crystal & symmetry & case & method & remark & result \\
\hline
Ba2CuZn & R3m & (11-20) surface, 6.7 Å film & r2SCAN+SOC & - & work function 2.43 eV \\
orthorhombic ClF$_{3}$PdRb$_{2}$ & Amm2 & neutral Cl monovacancy, 28-atom supercell & HSE06 hybrid DFT & doubtful & computed widest gap near the Fermi level 2.712 eV \\
monoclinic Nb$_{6}$Si$_{5}$ & C2/c & neutral Nb monovacancy (5-fold site), 44-atom supercell & BEEF-vdW & - & density of states within about 0.4 eV of the Fermi level 0.543 states/eV per atom \\
rhombohedral Al$_{7}$In$_{6}$ & R-3m & (10-11) surface, 4.8 Å thick layer & DFT (PBEsol) & - & density of states within about 0.2 eV of the Fermi level 0.582 states/eV per atom \\